Calculated properties

We ran r2SCAN+rVV10 shifted to the HSE06 gap on Cs3La3US8 in R-3m, no. 166 and found that its long-wavelength refractive index is 2.02, its ε_inf is 4.07, its optical constant n at 589 nm is 2.09, its long-wavelength birefringence is 0.128, its birefringence at 589 nm is 0.166 and its photon energy at which the direct absorption coefficient reaches 1 μm⁻¹ is 2.58 eV.